Calculated properties

formula & space group & case & method & remark & result & measured \\
\hline
Mg3SiTe & R-3m & - & r²SCAN+rVV10 & - & formation energy from the elements -0.49 eV/atom & - \\
cesium platinum telluride (Cs2PtTe3) & Cmcm, no. 63 & - & r²SCAN+rVV10 & - & ρ_calc 5.74 g/cc; E_compound − E_competing phases 27 meV/atom; crystal binding energy relative to isolated atoms 3.40 eV/atom & - \\
NbAs & I41md & - & r²SCAN+rVV10 & - & shear elastic modulus 99 GPa; Young's modulus of elasticity 250 GPa & - \\
Er2Pt9Ga3 intermetallic & C2/c, no. 15 & (201) face & r2SCAN meta-GGA & - & E_surf 1.68 J m-2 & - \\
aluminum chromium oxide (Al2Cr3O12) & Pbcn, no. 60 & - & HSE06 hybrid DFT & - & theoretical smallest direct band-gap energy E_g,dir 3.78 eV & - \\
tungsten iron gallium antimonide (W2Fe2GaSb) & I-42d, no. 122 & (112) face, NSP calculation & r²SCAN+rVV10 & may be polar & E_surf 2.68 J m-2 & - \\
AlBa6In5K6P12 & P2/c, no. 13 & - & HSE06 hybrid DFT & - & theoretical E_gap 1.99 eV & - \\
MgZn3O4 & Cm & - & r2SCAN meta-GGA & - & mean atomic volume 11.8 Å^3/atom & - \\
wadeite-type HfO9Rb2Si3 & - & - & r2SCAN meta-GGA & - & total magnetic moment per atom 0.00 Bohr magnetons per atom & - \\
copper sulfide (CuS2) & P-42_1m, no. 113 & - & r²SCAN+rVV10 & - & ρ_calc 3.91 g/cc; E_compound − E_competing phases 59 meV/atom; crystal binding energy relative to isolated atoms 3.58 eV/atom; N(E_F) 0.62 per eV per atom & CuS2 (pyrite type, Pa-3): density 4.24 g/cm³ \\
cesium titanium oxide (Cs2Ti6O13) & C2/m, no. 12 & NSP calculation & HSE06 hybrid DFT & - & theoretical smallest direct band-gap energy E_g,dir 4.46 eV; ρ_calc 4.50 g/cc & - \\
magnesium zirconium nitride (Mg2Zr6N9) & Cmcm, no. 63 & - & r2SCAN meta-GGA & - & mean atomic volume 11.8 Å^3/atom & - \\
BSe & P63/mmc & - & vdW-DF-cx & - & formation energy from the elements -0.16 eV/atom & - \\
bismuth tungsten oxide (Bi2WO6) & P2_12_12_1, no. 19 & - & HSE06 hybrid DFT & - & theoretical smallest direct band-gap energy E_g,dir 3.52 eV; bandgap calculated with spin–orbit coupling (SOC) 3.11 eV & - \\
BaCN2 & I4/mcm, no. 140 & - & r2SCAN meta-GGA & - & ρ_calc 4.51 g/cc; E_compound − E_competing phases -430 meV/atom; crystal binding energy relative to isolated atoms 5.74 eV/atom & BaCN2 (orthorhombic, Pn21a or Pnma): density 3.11 g/cm³ (single crystal, X-ray density, X-ray diffraction) \\
O4SSn & Pnma, no. 62 & - & r2SCAN meta-GGA & - & shear elastic modulus 8 GPa; Young's modulus of elasticity 20 GPa & - \\